{"compound": "cubic PtAg3", "space_group": "Pm-3m", "method": "HISS", "volume [Å³ per atom]": 16.8}
{"compound": "tetragonal ordered PtCo2Al0.5Ga2.5", "space_group": "I4/mmm", "method": "HSE12s", "volume [Å³ per atom]": 12.4}